Simulation summary

Formula  Space group  Method  Result
triclinic MgHg₁₀TcTe₄S₈  P1  r2SCAN+rVV10  max. atomic moment 2.94 μ_B; net magnetization 0.00 T; abs((N_↑ − N_↓)/(N_↑ + N_↓)) at EF 0.00 %; FM stabilisation energy against the most favourable competing order -42 meV per magnetic atom
hexagonal Fe₆GaSb₃  P6₃/m  r2SCAN meta-GGA  max. atomic moment 2.84 μ_B; net magnetization 1.12 T; abs((N_↑ − N_↓)/(N_↑ + N_↓)) at EF 12 %; FM stabilisation energy against the most favourable competing order 63 meV per magnetic atom
Ti2CoBeAl2  Cmcm  r2SCAN meta-GGA  max. atomic moment 0.69 μ_B; net magnetization 0.27 T; abs((N_↑ − N_↓)/(N_↑ + N_↓)) at EF 38 %; FM stabilisation energy against the most favourable competing order 10 meV per magnetic atom
Cr6Sb8O25  P-1  r2SCAN+U  max. atomic moment 2.44 μ_B; net magnetization 0.00 T; FM stabilisation energy against the most favourable competing order -4 meV per magnetic atom